Calculated properties

PbMgBr₄ (P2/m) / r2SCAN+rVV10 / cell volume per atom 30.8 A^3/atom
AlGe (Imm2) / r²SCAN / aluminum electric field gradient (Vzz) 2.35 ×10²¹ V/m² / asymmetry parameter η of the Al EFG tensor 0.27 / magnitude of the Al quadrupole coupling constant 8.33 MHz / highest pure quadrupole resonance frequency of aluminum 2.47 MHz / germanium electric field gradient (Vzz) 16.7 ×10²¹ V/m² / asymmetry parameter η of the Ge EFG tensor 0.29
Li2PbRh2O6 (C2/m) / r²SCAN / lithium electric field gradient (Vzz) -0.153 ×10²¹ V/m² / asymmetry parameter η of the Li EFG tensor 0.95 / magnitude of the Li quadrupole coupling constant 0.148 MHz / highest pure quadrupole resonance frequency of lithium 0.084 MHz / lead electric field gradient (Vzz) 27.7 ×10²¹ V/m² / asymmetry parameter η of the Pb EFG tensor 0.79
Sc₃Zn₃C (Fd-3m) / r²SCAN / Sc 3d projected DOS at the Fermi level (states/eV per Sc atom) 0.74 / Zn 3d projected DOS at the Fermi level (states/eV per Zn atom) 0.011 / C 2p projected DOS at the Fermi level (states/eV per C atom) 0.10
Mg₅Au₃Sn (P6₃/mcm) / r²SCAN / CIE 1976 lightness 92 / CIELAB a* 0.00 / b* coordinate in CIELAB colour space 3 / C*ab 3
La₅InTe₈ (I-4) / r2SCAN+rVV10 shifted to the HSE06 gap / refractive index at 589 nm (E ⊥ c) 4.11 / refractive index along the c axis at 589 nm 4.03
Mg₄Zn₃ (I4/mmm) / r²SCAN / real part of the dielectric constant at a wavelength of 633 nm -36 / ε2 at 633 nm 18
CaGa₂Te₄ (Cccm) / r2SCAN+rVV10 / K0 31 GPa
Ag₂ZrF₆ (C2/c) / HSE06 / calculated direct band gap 4.30 eV / calculated Eg^SOC 4.17 eV
MnGa₂TeSe₃ (P1) / r2SCAN+rVV10 / elastic stiffness constant C11 55.5 GPa / elastic stiffness constant C12 26.9 GPa / elastic stiffness constant C13 33.6 GPa / elastic stiffness constant C22 55.3 GPa / elastic stiffness constant C23 33.2 GPa / elastic stiffness constant C33 57.9 GPa
YCu₂Ga (P6₃/mmc) / r²SCAN / ħω_p 5.02 eV / Fermi velocity vF (rms) 5.30 ×10⁵ m/s / bulk resistivity × electron mean free path 11.9 ×10⁻¹⁶ Ω m² / smallest intraband plasma frequency 3.57 eV / maximum plasma energy ħω_p 5.60 eV / figure of merit ρλ along the optimal transport axis 10.4 ×10⁻¹⁶ Ω m²
Ba2AmSnO6 (Fm-3m) / r²SCAN / calculated E_gap 0.66 eV
YO (R-3m) / r²SCAN / volume-normalised absorption cross-section of a small spherical particle in water over 400–700 nm 40 μm²/μm³ / volume-normalised absorption cross-section of a small spherical particle in water over 700–1350 nm 8.3 μm²/μm³
SrPdPt₂O₆ (Cmmm) / r²SCAN / B/G ratio 3.10 / longitudinal wave velocity 5.51 km/s / vt 2.61 km/s / Debye sound velocity vD 2.94 km/s / Debye temperature 379 K / minimum phonon thermal conductivity 1.1 W/mK
SrNiTi(PO₄)₃ (R3) / r2SCAN+U / average Bader charge of Sr 1.73 e / average Bader charge of Ni 1.57 e / average Bader charge of Ti 2.50 e / average Bader charge of P 3.89 e / average Bader charge of O -1.46 e
YAg₃Ti₄O₁₂ (Im-3) / r²SCAN / CIE 1976 lightness 59 / CIELAB a* 2 / b* coordinate in CIELAB colour space 6 / C*ab 6
Ca5Ge3 (I4/mcm) / r²SCAN / Ge 4s electron count per atom (filled states) 1.7 / occupied Ge 4s band centre relative to EF -7.58 eV / Ge 4p electron count per atom (filled states) 4.2 / occupied Ge 4p band centre relative to EF -1.34 eV
Ag₄InF₇ (P-1) / r²SCAN / splitting of the top two valence bands 0.06 eV
Ta3GeC2 (P63/mmc) / r²SCAN / unscreened Drude plasma energy 4.78 eV / minimum unscreened plasma energy over polarizations 4.57 eV / lowest plasmon energy ħω_pl 22.46 eV / −ε′/ε″ (633 nm) 0.24 / fraction of incident sunlight absorbed by an opaque specimen 34 % / visible light transmittance of a 10 nm film 19 %
C₅H₁₃KN₂O₉P₂ (P-1) / r2SCAN+rVV10 / K0 27 GPa
Y₂TaNbGe₂ (P-4m2) / r²SCAN / Y 4d projected DOS at the Fermi level (states/eV per Y atom) 0.35 / Ta 5d projected DOS at the Fermi level (states/eV per Ta atom) 0.44 / Nb 4d projected DOS at the Fermi level (states/eV per Nb atom) 0.42 / Ge 4s projected DOS at the Fermi level (states/eV per Ge atom) 0.005 / Ge 4p projected DOS at the Fermi level (states/eV per Ge atom) 0.060
ScPd₅S (P4/mmm) / r²SCAN / volume-normalised absorption cross-section of a small spherical particle in water over 400–700 nm 15 μm²/μm³ / volume-normalised absorption cross-section of a small spherical particle in water over 700–1350 nm 3.0 μm²/μm³
CaZnTeO₅ (C2/c) / HSE06 / calculated E_gap 3.82 eV
Dy(H₂PO₂)₃ (C2/m) / r2SCAN+rVV10 / valence-band density-of-states effective mass 4.5 m_0 / hole effective density of states (Nv) at room temperature 2.4e+20 cm⁻³ / splitting of the top two valence bands 0.07 eV
Ti5P2Te4 (R-3m) / r2SCAN+rVV10 / CIE 1976 lightness 74 / CIELAB a* 0.00 / b* coordinate in CIELAB colour space 1 / C*ab 1
YRh₅SnP₂ (P4/mmm) / HSE06 / calculated Eg^SOC 0.00 eV
Sc₆Ga₂ON (Fm-3m) / r²SCAN / K0 115 GPa
Tl₃PmAc₂Se₆ (C2/m) / HSE06 (remark: 4f levels left out) / calculated E_gap 2.15 eV
CuZn₂SbSe₄ (I-42m) / r2SCAN+rVV10 / magnitude of the Zn quadrupole coupling constant 3.98 MHz / highest pure quadrupole resonance frequency of zinc 1.19 MHz / antimony electric field gradient (Vzz) -5.37 ×10²¹ V/m² / asymmetry parameter η of the Sb EFG tensor 0.00 / magnitude of the Sb quadrupole coupling constant 70.5 MHz / highest pure quadrupole resonance frequency of antimony 21.1 MHz
Mg₂RuSi (P6₃/mmc) / r²SCAN / real part of the dielectric constant at a wavelength of 633 nm -4.6 / ε2 at 633 nm 12
Ta2NbAlB8 (P6/mmm) / r²SCAN / tantalum electric field gradient (Vzz) 9.88 ×10²¹ V/m² / asymmetry parameter η of the Ta EFG tensor 0.00 / magnitude of the Ta quadrupole coupling constant 757 MHz / highest pure quadrupole resonance frequency of tantalum 162 MHz / niobium electric field gradient (Vzz) 5.75 ×10²¹ V/m² / asymmetry parameter η of the Nb EFG tensor 0.00
ZrTiO₄ (P2/c) / r²SCAN / Zr 4d electron count per atom (filled states) 1.7 / centroid of the occupied Zr 4d PDOS (E_VBM = 0) -3.27 eV / Ti 3d electron count per atom (filled states) 1.9 / centroid of the occupied Ti 3d PDOS (E_VBM = 0) -3.10 eV / O 2p electron count per atom (filled states) 4.9 / centroid of the occupied O 2p PDOS (E_VBM = 0) -2.31 eV